- clean Si(001)-2×1, with its top layer of Ge, neutral Bi atom on Si's site, 2.36 nm² cell: r2SCAN+rVV10 (remark: the reference's carrier lies at the surface, so it depends on that one's depth) average bond distance ⟨r⟩ to the surrounding host atoms for Bi in the second atomic plane 2.72 Å, mean Bi–host bond length in the third atomic layer (between the dimer rows) 2.66 Å, mean bismuth–host bond length in the third atomic layer under a dimer row 2.85 Å, mean Bi–host bond length in the fourth atomic layer (between the dimer rows) 2.65 Å, d̄(Bi–host), fourth layer, under-row site 2.63 Å, d_avg of the Bi–host bonds with Bi in atomic layer 6 2.62 Å